First-principles data

compound; case; method; remark; result
amorphous HfO₂ layer between (001)-oriented TiN electrodes with an additional 5.2 oxygen atoms per square nanometre; "O atom (bonded to 1 Ti at 1.73 Å and 1 Hf at 2.22 Å with an angle of 134°; 2.1 Å into the amorphous HfO2 from the electrode's outer plane) in a stack"; LAK ΔSCF on r²SCAN geometries; "atoms' shifts narrowly missed their lab check; one small model of the interface; the stack has a lower, rebuilt form; the shift's zero is unsure by a few tenths of an eV"; O 1s core-level shift with respect to the mean binding energy in a-HfO₂ 3–5.5 Å from the metal -0.58 eV
amorphous InGaZnO4 (cooled at 270 K/ps); O atom (neighbours Ga at 1.86 Å (which has 4 O), In at 2.15 Å (6 O), In at 2.35 Å (6 O), In at 2.45 Å (6 O)), defect-free, quenched sample 1; LAK ΔSCF on r²SCAN geometries; "not checked against measurements; a learned potential made the glass"; O 1s BE shift vs. mean O BE of the defect-free film 0.09 eV
non-crystalline In–Ga–Zn oxide with [In]:[Ga]:[Zn] = 5:1:6; O atom (neighbours In at 2.10 Å (which has 4 O), Zn at 2.14 Å (5 O), In at 2.16 Å (5 O), Zn at 2.24 Å (5 O)), non-defective cell, melt-quench realization 2; LAK ΔSCF on r²SCAN geometries; "not checked against measurements; a learned potential made the glass"; O 1s BE shift vs. mean O BE of the defect-free film 0.06 eV
low quartz (silicon dioxide); substitutional Ge impurity at the Si site (Ge_Si), charge 0, atom: O with 1 Si at 1.62 Å and 1 Ge at 1.73 Å, 1.7 Å from the defect; PBEsol ΔSCF on r²SCAN geometries; such values missed their lab check; ΔEB(O 1s) relative to the perfect crystal -0.15 eV
amorphous oxide of In and Zn in the atomic ratio 1:2; "O atom (neighbours Zn at 1.94 Å (which has 4 O), Zn at 1.97 Å (3 O), Zn at 2.07 Å (4 O), Zn at 2.17 Å (5 O); 2.73 Å from the defect) at an O vacancy (charge +2; the missing O was bonded to 1 In and 3 Zn; nearest metals Zn at 2.0 Å, Zn at 2.2 Å, In at 2.4 Å, Zn at 2.7 Å and Zn at 3.3 Å)"; LAK ΔSCF on r²SCAN geometries; "not checked against measurements; a learned potential made the glass; includes a lasting rearrangement of the glass; without the cell's charged background, about 0.2 eV higher per unit of positive charge"; O 1s BE shift vs. mean O BE of the defect-free film 0.10 eV
non-crystalline In–Ga–Zn oxide with [In]:[Ga]:[Zn] = 1:1:2; "O atom (of a hydroxyl; neighbours Zn at 2.08 Å (which has 5 O), Zn at 2.10 Å (4 O), In at 2.35 Å (3 O); H at 0.969 Å; 0.97 Å from the defect) at interstitial H (charge -1; as a hydroxyl; nearest metals Zn at 2.3 Å, Zn at 2.5 Å, Zn at 2.6 Å, In at 2.9 Å and Zn at 2.9 Å)"; HSE06 ΔSCF on r²SCAN geometries; "a learned potential made the glass; it may ionize in a larger cell; metals trap two of the electrons, and in HSE06 such forms are almost never as stable as charge +1; includes a lasting rearrangement of the glass; without the cell's charged background, about 0.2 eV higher per unit of positive charge"; O 1s BE shift vs. mean O BE of the defect-free film 1.21 eV
Si(001)–SiO₂ interface; "O atom (bonded to 2 Si at 1.61 to 1.64 Å with an angle of 152°; 2.1 Å from the defect's centre; 0.9 Å into the amorphous SiO2 from the interface) at an O vacancy (charge 0; 0.3 Å into the Si from the interface) in a stack"; r²SCAN ΔSCF on HSE06 geometries; "atoms' shifts narrowly missed their lab check; one small model of the interface"; O 1s binding energy shift with respect to the same atom without the defect -0.13 eV
bare Ir(111); "O atom (in O3Ru; bonded to Ru, and to Ir of the surface; one of 2 alike) of reacted RuO4 (split into O3Ru (on Ir) and O (on Ir)), coverage 0.98 per nm²"; PBEsol ΔSCF on r²SCAN+rVV10 geometries; "not checked against measurements; other products may be lower"; O 1s binding energy shift relative to O bonded to Ru in gas-phase RuO₄ (work function of the adsorbate-free surface added) -3.77 eV
non-crystalline In–Ga–Zn oxide with [In]:[Ga]:[Zn] = 2:3:1; "O atom (of a hydroxyl; neighbours Ga at 1.91 Å (which has 4 O), Ga at 1.98 Å (5 O), In at 2.50 Å (6 O); H at 0.983 Å; 0.98 Å from the defect) at interstitial H (charge +1; as a hydroxyl; nearest metals Ga at 2.4 Å, Ga at 2.5 Å, Ga at 2.8 Å, Ga at 2.8 Å and In at 3.2 Å)"; LAK ΔSCF on r²SCAN geometries; "a learned potential made the glass; without the cell's charged background, about 0.2 eV higher per unit of positive charge"; O 1s BE shift vs. mean O BE of the defect-free film 2.16 eV
hydroxylated monoclinic ZrO₂ (1̄11) facet with 4.5 μ-OH groups per nm²; "O atom (in HO2; bonded to O, and to 2 Zr of the surface; accepting an H bond from O) of reacted H2O2 (split into HO2 (on Zr) and H (on O)), coverage = 0.75/nm2"; PBEsol ΔSCF on r²SCAN+rVV10 geometries; "not checked against measurements; other products may be lower; less sure, as electrons probably drifted into a level that the hole pulls down"; ΔBE(O 1s) vs. O bonded to H and O in H₂O₂(g) -3.98 eV
TaN(001)/a-HfO₂/TaN(001) stack; "O atom (bonded to 3 Hf at 2.07 to 2.21 Å; 4.2 Å into the amorphous HfO2 from the electrode's outer plane) in a stack"; LAK ΔSCF on r²SCAN geometries; "atoms' shifts narrowly missed their lab check; one small model of the interface; the shift's zero is unsure by a few tenths of an eV"; O 1s core-level shift with respect to the mean binding energy in a-HfO₂ 3–5.5 Å from the metal 0.09 eV
Ge(111)–GeO₂ interface; "O atom (bonded to 2 Ge at 1.73 to 1.74 Å with an angle of 142°; 5.7 Å into the amorphous GeO2 from the interface) in a stack"; PBEsol ΔSCF on HSE06 geometries; "atoms' shifts narrowly missed their lab check; one small model of the interface"; "O 1s chemical shift from the average binding energy in the bulk-like region of the amorphous GeO₂ -0.02 eV; O 1s binding-energy shift in the initial-state approximation, referenced to the mean line inside the amorphous GeO₂ layer -0.03 eV; final-state (relaxation) component of the O 1s chemical shift referenced to the mean peak position inside the amorphous GeO₂ 0.01 eV"
monoclinic ZrO₂(001) slab supported on non-crystalline SiO₂; "O atom (bonded to 2 Si at 1.59 to 1.60 Å with an angle of 153°; 2.0 Å into the amorphous SiO2 from the interface) in a stack"; r²SCAN ΔSCF on HSE06 geometries; "atoms' shifts narrowly missed their lab check; one small model of the interface; includes this model's interface dipole"; O 1s binding energy shift with respect to the average peak position within the monoclinic ZrO₂ 1.72 eV
Ge(001)–HfO₂ interface; "O atom (bonded to 3 Hf at 2.16 to 2.23 Å; 1.5 Å into the amorphous HfO2 from the interface) in a stack"; r²SCAN ΔSCF on HSE06 geometries; "atoms' shifts narrowly missed their lab check; one small model of the interface"; O 1s chemical shift from the average binding energy in the bulk-like region of the amorphous HfO₂ -0.79 eV
Mo(110) with half a monolayer of O adsorbed at three-fold hollows in a (2×1) pattern; "O atom (in C2H5O; bonded to C, and to 3 Mo of the surface) of reacted Si(OEt)4 (split into C6H15O3Si (on Mo and O) and C2H5O (on Mo)), coverage = 0.89/nm2"; r²SCAN ΔSCF on r²SCAN+rVV10 geometries; "not checked against measurements; other products may be lower"; "core-level O 1s binding-energy shift (relative to O bonded to C and Si in gaseous Si(OEt)4, after adding the adsorbate-free surface's work function) -0.57 eV; initial-state part of the O 1s shift (relative to O bonded to C and Si in gaseous Si(OEt)4, after adding the adsorbate-free surface's work function) 2.80 eV; final-state (screening) part of the O 1s shift (relative to O bonded to C and Si in gaseous Si(OEt)4, after adding the adsorbate-free surface's work function) -3.37 eV"
sinoite (disilicon dinitride oxide); substitutional Bi impurity at the Si site (Bi_Si), charge +1, atom: O with 1 Si at 1.66 Å and 1 Bi at 1.99 Å, 2.0 Å from the defect; r²SCAN ΔSCF; "such values missed their lab check; less sure, as charge may have moved towards the hole"; "ΔEB(O 1s) relative to the perfect crystal 0.29 eV; screening contribution to the O 1s binding-energy shift with respect to the pristine crystal -1.28 eV"
non-crystalline In–Ga–Zn oxide with [In]:[Ga]:[Zn] = 1:3:6; O atom (neighbours Zn at 1.93 Å (which has 4 O), Zn at 2.02 Å (5 O), Zn at 2.05 Å (4 O), In at 2.12 Å (5 O)), non-defective cell, melt-quench realization 3; LAK ΔSCF on r²SCAN geometries; "not checked against measurements; a learned potential made the glass"; O 1s BE shift vs. mean O BE of the defect-free film -0.88 eV
m-hafnia; substitutional Rh impurity at the Hf site (Rh_Hf), charge -1, atom: O with 3 Hf at 2.06 to 2.11 Å, 2.8 Å from the defect; HSE06 ΔSCF on r²SCAN geometries; such values missed their lab check; "O 1s core-level shift relative to the same site in the perfect crystal -0.95 eV; O 1s core-level binding energy shift relative to the average over O sites in the perfect crystal -0.69 eV"
alpha-stannous oxide; vacancy–H complex (V_Sn–Hᵢ), charge -1, atom: O with 1 H at 0.97 Å and 3 Sn at 2.29 to 2.34 Å, 1.0 Å from the defect; HSE06 ΔSCF on r²SCAN geometries; such values missed their lab check; ΔEB(O 1s) relative to the perfect crystal 1.34 eV
monoclinic gallium(III) oxide; substitutional As impurity at the Ga site (As_Ga), charge 0, on the Ga site with 6 O at 1.94 to 2.07 Å, atom: O with 2 Ga at 1.86 to 2.04 Å and 1 As at 1.91 Å, 1.9 Å from the defect; PBEsol ΔSCF on r²SCAN geometries; such values missed their lab check; "O 1s core-level shift relative to the same site in the perfect crystal 0.27 eV; O 1s core-level binding energy shift relative to the average over O sites in the perfect crystal 0.05 eV"
GaN(0001)–Al₂O₃ interface structure; "O atom (bonded to 3 Al at 1.75 to 1.97 Å; 2.1 Å from the defect's centre; 3.2 Å into the amorphous Al2O3 from the interface at the Ga face (0001) of GaN) at an O vacancy (charge +2; 3.6 Å into the amorphous Al2O3 from the interface at the Ga face (0001) of GaN) in a stack"; PBEsol ΔSCF on HSE06 geometries; "atoms' shifts narrowly missed their lab check; one small model of the interface; the glass has partly ordered; includes a wider rearrangement of the stack"; "O 1s binding energy shift with respect to the same atom without the defect 1.12 eV; O 1s core-level shift in the initial-state approximation, with respect to the same atom in the absence of the defect 1.33 eV; final-state term of ΔEB(O 1s) relative to the same atom in the defect-free model -0.21 eV"
amorphous oxide of In and Ga in the atomic ratio 1:1; O atom (of those within 4 Å) whose 1s level changes most at an O vacancy (charge 0); r²SCAN ΔSCF; "not checked against measurements; a learned potential made the glass; some sites may ionize in a larger cell; some sites aren't minima in HSE06; some sites include a lasting rearrangement of the glass"; "mean O 1s binding energy of 16 sites minus that of all O atoms in the defect-free film -0.15 eV; O 1s chemical shift with respect to the average O 1s binding energy in the defect-free film, lowest of 16 sites -0.88 eV; O 1s core-level binding energy shift relative to the O average in the defect-free film (maximum over 16 sites) 1.20 eV; O 1s binding energy shift scatter (1σ, 16 sites) 0.49 eV"
non-crystalline In–Ga–Zn oxide with [In]:[Ga]:[Zn] = 5:1:3; O atom (neighbours Zn at 1.96 Å (which has 4 O), In at 2.17 Å (6 O), In at 2.26 Å (6 O), In at 2.28 Å (6 O)), non-defective cell, melt-quench realization 1; r²SCAN ΔSCF; "not checked against measurements; a learned potential made the glass"; O 1s BE shift vs. mean O BE of the defect-free film -0.03 eV
amorphous HfO2 on amorphous SiO2; "O atom (bonded to 1 Si at 1.63 Å and 2 Hf at 2.08 to 2.22 Å; 4.7 Å from the defect's centre; 1.0 Å into the amorphous HfO2 from the interface) at an O vacancy (charge -2; 3.1 Å into the amorphous SiO2 from the interface) in a stack"; r²SCAN ΔSCF on HSE06 geometries; "atoms' shifts narrowly missed their lab check; one small model of the interface"; O 1s XPS peak shift toward higher binding energy from the average position inside the amorphous HfO₂ before the defect is introduced 0.27 eV